DFT results

According to r²SCAN, LaOs2RhB2 in Cmmm has a density of 12.95 g/cm³, an energy above competing phases of 76 meV/atom, a cohesive energy of 6.79 eV/atom and a states at Fermi level of 0.52 per eV per atom.
According to r2SCAN+rVV10, GdBrCl2 in C2/m has an exfoliation energy of 9.6 meV/Å².